| Compound | Symmetry | System | Method | Energy ħω of the lower of the two Cl modes transverse to the diffusion path (frozen lattice) [meV] | Vibrational quantum of Cl for the higher of two modes orthogonal to the reaction coordinate (rigid host) [meV] |
|---|---|---|---|---|---|
| IrSi | Pnma | interstitial chlorine (Cl_i) diffusion, at the highest saddle for diffusion along [010], Cl next to 3 Si and 2 Ir, host Si displaced off the lattice sites | r²SCAN | 31 | 37 |